First-principles data

1. Lu₂Mo₃O₁₂ (lutetium molybdate) (P4̄2₁m, tetragonal): r²SCAN calculated bandgap 3.92 eV
2. La₂Ni₃Ge (P6̄m2, hexagonal): r²SCAN (remark: metallic, and in good metals electrons carry most of the heat) electron thermal conductivity ke at 300 K (WF law) 19 W/m·K, K/G 3.10, longitudinal acoustic velocity 4.26 km/s, transverse speed of sound 2.02 km/s, Debye sound velocity vD 2.27 km/s, ΘD 249 K, minimal lattice thermal conductivity (k_min) 0.62 W/m·K
3. Ru(NH3)4(HSO3)2 (P21/c), 99Ru Mössbauer spectrum: r²SCAN+rVV10 isomer shift (IS) at the Ru site relative to Ru metal -0.49 mm/s, Mössbauer quadrupole coupling of ruthenium -0.13 mm/s, electric field gradient Vzz at Ru -1.65 ×10²¹ V/m², Ru-site field-gradient asymmetry parameter 0.58
4. NaLi₃V₄O₁₂ (C2, monoclinic): r²SCAN electron mass 2° off the c-axis 5.0 m_e, effective mass of electrons at an angle of 2° to the normal of the (100) plane 23 m_e, conduction-band effective mass along b 27 m_e